Crystal; System; Functional; Remark; ¹⁷O quadrupolar coupling constant C_Q [MHz]; Electric-field-gradient (EFG) asymmetry η
amorphous In-Zn oxide (In:Zn = 1:3); "O atom (bonded to 1 In and 3 Zn; 3.65 Å from the defect) at interstitial H (charge -1; as a hydroxyl; nearest metals Zn at 2.3 Å, Zn at 2.3 Å, Zn at 2.4 Å, Zn at 2.5 Å and Zn at 2.7 Å)"; r2SCAN; "such values missed their lab check; a learned potential made the glass; it may ionize in a larger cell; metals trap two of the electrons, and in HSE06 such forms are almost never as stable as charge +1; includes a lasting rearrangement of the glass; the sign means little, as η is near 1"; -1.63; 0.96